Simulation summary

[HSE] Sn4SiGe3Se12 in P1 (remark: doubtful: it includes the strain energy of another functional's geometry): energy of mixing from SnGeSe3 and SnSiSe3 in the P21/c structure = 0.402 meV/atom